DFT results

* CdCo2F6(10-11) (P-31m), 13.2 Å thick: HISS net moment 0.7 μB/atom